Computed values

[GGA-PBEsol] TaHfInC (tantalum hafnium indium carbide) [P-6m2, no. 187]: incompressibility = 168 GPa
[GGA-PBEsol] intermetallic TaRuCoZn [F-43m, no. 216]: incompressibility = 241 GPa
[GGA-PBEsol] intermetallic CuAu2Ag6Sn3 [C2/m, no. 12]: incompressibility = 110 GPa
[GGA-PBEsol] GaCdZnNaO4 [I-4, no. 82]: incompressibility = 95 GPa
[GGA-PBEsol] Cs2MgCdBr6 (cesium magnesium cadmium bromide) [Fm-3m, no. 225]: incompressibility = 29 GPa
[GGA-PBEsol] GaAlIn2N3Sb [Cm, no. 8]: incompressibility = 45 GPa
[r2SCAN meta-GGA] CsCl-type LaIn: incompressibility = 51 GPa
[PET-MAD-S 1.6 (machine-learned potential)] MgAu2SiS4 [Pmn2_1, no. 31]: incompressibility = 26 GPa
[MACE-MPA-0 (machine-learned potential)] intermetallic Mg6Ag2Pd [P-3m1, no. 164]: incompressibility = 52 GPa
[r2SCAN meta-GGA] V6Zn2C (vanadium zinc carbide) [I4/mmm, no. 139]: incompressibility = 193 GPa
[GGA-PBEsol] CsNaMg2As2 (cesium sodium magnesium arsenide) [P4mm, no. 99]: incompressibility = 22 GPa
[PET-OMAD-S (machine-learned potential)] Zr2Ti2PbSb (zirconium titanium lead antimonide) [I4mm, no. 107]: incompressibility = 109 GPa
[SG4] KYTe2 (potassium yttrium telluride) [P-3m1, no. 164]: incompressibility = 29 GPa
[PET-OMAD-S (machine-learned potential)] Zr2PtRuSi2 (zirconium platinum ruthenium silicide) [Pmn2_1, no. 31]: incompressibility = 180 GPa
[GGA-PBEsol] intermetallic Zr5Al [Cmmm, no. 65]: incompressibility = 102 GPa
[PET-OMat-S (machine-learned potential)] HfTiNi2Ge4 [P4mm]: incompressibility = 121 GPa
[HSE06 hybrid DFT] B3Al2As4Sb [R3m, no. 160]: incompressibility = 98 GPa
[GGA-PBEsol] intermetallic ScHfZnCd [P4mm, no. 99]: incompressibility = 96 GPa
[AFQMC] CsK2P (cesium potassium phosphide) [Fm-3m, no. 225]: incompressibility = 21 GPa
[HSE06 hybrid DFT] Y3Co2Ga [P4/mmm]: incompressibility = 68 GPa
[r2SCAN meta-GGA] InYP2O8 [I-4m2, no. 119]: incompressibility = 153 GPa
[GGA-PBEsol] intermetallic AlZrZnSn [Pmmm, no. 47]: incompressibility = 99 GPa
[PET-OMAD-S+D3(BJ) (machine-learned potential)] Sr2GeI6 [R-3m]: incompressibility = 17 GPa
[GGA-PBEsol] rock-salt CaTe [Fm-3m]: incompressibility = 41 GPa [measured: bulk modulus 41.8 GPa (rocksalt)]
[MACE-MPA-0 (machine-learned potential)] SrFe2C2 (strontium iron carbide) [I4/mmm, no. 139]: incompressibility = 127 GPa
[rVV10] TaWSSe3 [P3m1]: incompressibility = 51 GPa
[MACE-MPA-0 (machine-learned potential)] Hf2Nb5VS12 (hafnium niobium vanadium sulfide) [P1, no. 1]: incompressibility = 47 GPa
[HSE06 hybrid DFT] ScNa2AsS4 [P2/m, no. 10]: incompressibility = 55 GPa
[PET-OMat-S (machine-learned potential)] intermetallic La4RuIrAg2 [Pm, no. 6]: incompressibility = 49 GPa
[PET-MAD-S 1.6 (machine-learned potential)] BaAgInSn2 [Imm2]: incompressibility = 46 GPa
[MACE-MPA-0 (machine-learned potential)] intermetallic Ta2CoAl3 [R-3m, no. 166]: incompressibility = 179 GPa
[vdW-DF2] YScB4 (yttrium scandium boride) [Pmmm, no. 47], SL with (m, n) = (1, 1): incompressibility = 162 GPa